Calculated properties

cubic In₂O₃, zinc-fluorine pair (ZnIn–FO), charge +1, spin 1/2, on the In site with 6 O at a mean 2.19 Å, about C1 symmetry, nucleus: In with 6 O at 2.12 to 2.26 Å, 3.86 Å from the atom with the most spin
functional: DFT-HSE06
remark: the isotropic part lacks core polarization
¹¹⁵In hyperfine A-tensor eigenvalue with the smallest absolute value: -62.4 MHz
principal ¹¹⁵In hyperfine coupling constant of intermediate magnitude: -63.2 MHz
largest-magnitude principal component of the indium-115 hyperfine interaction: -65.3 MHz

GaInO₄Zn (P2/m), tungsten-lithium pair (WIn–LiZn), Ga and Zn ordered in rows, charge +1, spin 1/2, on the In site with 6 O at a mean 2.19 Å, about C1 symmetry, nucleus: In with 6 O at 2.13 to 2.29 Å, 3.34 Å from the atom with the most spin
functional: DFT-HSE06
remark: sensitive to the k-mesh; the isotropic part lacks core polarization
¹¹⁵In hyperfine A-tensor eigenvalue with the smallest absolute value: 397 MHz
principal ¹¹⁵In hyperfine coupling constant of intermediate magnitude: 399 MHz
largest-magnitude principal component of the indium-115 hyperfine interaction: 416 MHz